Simulation summary

DFT (PBEsol) gives the (111) surface of Mn2Rh6B in Fm-3m (film 8.9 angstroms in thickness) an E_surf of 2.34 J/m2.

rev-vdW-DF2 predicts that the (11-20) surface of Ag5Al in P-3m1 (film 8.7 angstroms in thickness) has a work function Φ of 4.49 eV.

r2SCAN+SOC predicts that W substituting for Ta in TaFeSi in Pnma (1 in 8) (remark: doubtful: it includes the strain energy of another functional's geometry) has a ΔE_sub of 0.94 eV.

PET-OMat-S (machine-learned potential) gives the (110) surface of RbAuC2 in P4/mmm (film 12.6 angstroms in thickness) an E_surf of 0.09 J/m2.

HSE12 gives ScSiSe3 in R-3 an electron effective mass of 0.70 m_e.

r2SCAN meta-GGA predicts that Hf2TiIr2PdZnIn2 in Amm2 has a R at 589 nm of 55.19 %, an index of refraction at 589 nm of 3.558, a k (589 nm) of 3.315, an index of refraction at 193 nm of 1.544 and a k (193 nm) of 2.209.

DFT-LDA gives a two-dimensional (2D) nanosheet of Ti2SiAsTe2 in P-4m2 (3-layer slab) a D(E) averaged from about 0.2 eV below to about 0.2 eV above EF of 0.369 states/eV per atom.

MACE-MPA-0 (machine-learned potential) predicts that a neutral As vacancy (site 3 of 4) in GaAl5As4Sb2 in P3m1 (48-atom cell, from the pure elements) has an E_f of 3.72 eV.

HSE06 hybrid DFT predicts that a Sn-on-As substitution (Sn_As) in chalcopyrite magnesium silicon arsenide (sublattice concentration 1/32) has an a-axis length of 5.938 Å, a lattice parameter c of 10.73 Å, an average distance from the dopant site to its 4 nearest neighbors of 2.685 Å and a lattice volume change on a per-atom basis of 0.947 %.

HSE06 hybrid DFT predicts that Al3B4N6As in R3m has a D(E) averaged from about 0.4 eV below to about 0.4 eV above EF of 0.045 states/eV per atom.

DFT-LDA gives a Hf-on-Zr substitution (Hf_Zr) in a sheet of ZrSe2I2 (dopant: Hf, 16.7%) a calculated largest gap near EF of 1.261 eV and a calculated energy gap between occupied and unoccupied states of 1.261 eV.

r2SCAN-L gives MgAlScCd in I4/mmm a D(E) averaged from about 0.4 eV below to about 0.4 eV above EF of 0.457 states/eV per atom.

r2SCAN meta-GGA gives RbAlS2 in Ama2 an electron effective mass of 0.39 m_e.

SOGGA predicts that WCu4Al3 in P4/mmm has a D(E) averaged from about 0.2 eV below to about 0.2 eV above EF of 0.246 states/eV per atom.

r2SCAN meta-GGA predicts that Pd3MnPtNi7 in Pmm2 has a net magnetization of 0.89 Bohr magnetons per atom.

MACE-MPA-0 (machine-learned potential) gives B19 TiAu in Pmma a bulk modulus B0 of 135 GPa.